Computed values

formula  space group  case  method  remark  result
Ba2IrPt3Ge4  P-4m2, No. 115  -  GGA-PBEsol  -  density of electronic states g(E) within roughly 0.4 eV on either side of the Fermi level 0.545 states/eV per atom
ordered PbCdS1.5Te0.5  Pm, No. 6  Pb-site Ga (GaPb) (4-fold site), 1 out of 8  HSE  -  calculated largest E_g near the Fermi energy 1.297 eV; calculated E_gap (HOMO-LUMO) 0.000 eV
YbRu2P2  I4/mmm, No. 139  neutral Ru-on-P antisite defect (RuP), 25-atom simulation cell  HSE  -  density of electronic states g(E) within roughly 0.4 eV on either side of the Fermi level 0.454 states/eV per atom
RhNiCuZn (110)  F-43m, No. 216  film 6.1 angstroms in thickness  r2SCAN+rVV10  -  magnetic moment per atom 0.19 μB/atom
TiNbPdZn  P4mm, No. 99  -  r²SCAN  -  cell parameter a 2.824 Å; unit-cell edge length c 7.914 Å
YV2Pd9  P4/mmm, No. 123  -  PBEsol+DMFT  -  largest persistent d-electron local moment in the paramagnet 1.487 Bohr magnetons; largest instantaneous d-shell magnetic moment 2.327 Bohr magnetons
Ca2CoIn8  P4/mmm, No. 123  neutral Ca vacancy (VCa), 33-atom simulation cell  HSE  -  density of electronic states g(E) within roughly 0.4 eV on either side of the Fermi level 0.368 states/eV per atom
TiTaRuAl5  P4/mmm  -  GGA-PBEsol  -  calculated energy gap 0.00 eV
ScIrAl2 (001)  Cmcm, No. 63  film 3.5 angstroms in thickness  DFT-LDA  -  density of electronic states g(E) within roughly 0.2 eV on either side of the Fermi level 0.748 states/eV per atom
SrRh4Si3  P4/mmm, No. 123  neutral Si-on-Rh antisite defect (SiRh), 32-atom simulation cell  HSE12s  -  density of electronic states g(E) within roughly 0.4 eV on either side of the Fermi level 0.292 states/eV per atom
Fe2Co (11-20)  P-6m2, No. 187  film 4.9 angstroms in thickness  GGA-PBEsol  doubtful  density of electronic states g(E) within roughly 0.2 eV on either side of the Fermi level 1.182 states/eV per atom; spin polarization ratio near the Fermi energy -10.19 %; maximum local spin moment 2.879 Bohr magnetons
PdCuIn4 (100)  I422, No. 97  film 9.9 angstroms in thickness  HSE  doubtful  density of electronic states g(E) within roughly 0.2 eV on either side of the Fermi level 0.353 states/eV per atom
In4P3As  Pm  -  GGA-PBEsol  -  calculated largest E_g near the Fermi energy 0.325 eV; calculated E_gap (HOMO-LUMO) 0.325 eV
Ba2VN3  Cmcm  neutral V vacancy, 36-atom cell  r²SCAN  doubtful  maximum local spin moment 0.958 Bohr magnetons
Sr2FeNiO6  Fm-3m, No. 225  Fe-site Cu (CuFe), 1 out of 4  WC  doubtful  spin polarization ratio near the Fermi energy -38.81 %; total magnetization of the cell 15.9 Bohr magnetons
ordered Cu2Zn0.5Cd0.5AlTe4  Amm2, No. 38  -  GGA-PBEsol  -  atomic volume 27.2 Å³ per atom
double perovskite Sr2CeIrO6 (010)  -  film 8.8 angstroms in thickness  GGA-PBEsol  -  magnetic moment per atom 0.10 μB/atom
K2PdS2  Cmc21, No. 36  -  HSE  -  calculated lowest direct band-gap energy E_dir 2.735 eV
ZrSc2Pt3Zn3  Amm2  -  PET-OMAD-S (machine-learned potential)  -  K_0 132 GPa
Zr2PdH2  I4/mmm, No. 139  -  r2SCAN-L  -  density of electronic states g(E) within roughly 0.2 eV on either side of the Fermi level 0.682 states/eV per atom
Al2PSb  I-42d  (110) surface, 4.1 Å film  DFT-LDA  -  IP 5.82 eV
Nb7Ir6  R-3m, No. 166  neutral Ir vacancy (VIr), 52-atom host supercell, Ir-rich regime  PET-OMat-S (machine-learned potential)  -  formation enthalpy 2.70 eV
VCr2Mn3 (101)  P4/mmm, No. 123  film 8.0 angstroms in thickness  PET-OMat-S (machine-learned potential)  -  surface energy γ 2.98 J/m^2
NbVFe2  P4/mmm, No. 123  vanadium-site Ta (Ta_V), 1 out of 8  r²SCAN  doubtful  density of electronic states g(E) within roughly 0.4 eV on either side of the Fermi level 0.818 states/eV per atom; spin polarization ratio near the Fermi energy 20.68 %; total magnetization of the cell 18.8 Bohr magnetons; maximum local spin moment 2.305 Bohr magnetons
Ag6Al  R-3  (0001) surface, 4.7 Å film  GGA-PBEsol  doubtful  density of electronic states g(E) within roughly 0.2 eV on either side of the Fermi level 0.340 states/eV per atom
ordered Mg0.2Hg0.4Zn0.4Se (100)  I-4m2, No. 119  film 6.2 angstroms in thickness  PBEsol+D3(BJ)  -  E_vac − E_CBM 4.28 eV
Cs2MnBr6  -  (111) film, about 12 Å thick (on the ordered crystal's own axes), with K for the outermost Cs  DFT-LDA  -  E_vac − E_CBM 5.39 eV
ordered Mg0.5Cd1.5TaPd9  I4mm, No. 107  -  r²SCAN  -  mass density 11.72 g cm⁻³; mean nearest-neighbor separation 2.754 Å; cell parameter a 5.578 Å; unit-cell edge length c 24.02 Å; mean interatomic distance between magnesium and its 12 nearest neighbouring atoms 2.817 Å; mean interatomic distance between cadmium and its 12 nearest neighbouring atoms 2.835 Å
ordered W0.5Mo0.5S1.25Te0.75  P3m1, No. 156  neutral S-on-Te antisite defect (STe) (site 2 of 3), 48-atom supercell, elemental reference states  r2SCAN+rVV10  -  formation enthalpy -1.47 eV
Fe2CoB2  P4/mbm  (101) surface, 5.0 Å film  r²SCAN  doubtful  WF 4.41 eV
Zr5Al3 (101)  I4/mcm, No. 140  film 12.0 angstroms in thickness  r2SCAN+SOC  doubtful: it includes the strain energy of another functional's geometry  surface energy γ 1.77 J/m^2
CdSn2I6  C2/m, No. 12  sheet, 1-layer  r2SCAN+D3(BJ)-ATM  -  calculated lowest direct band-gap energy E_dir 2.438 eV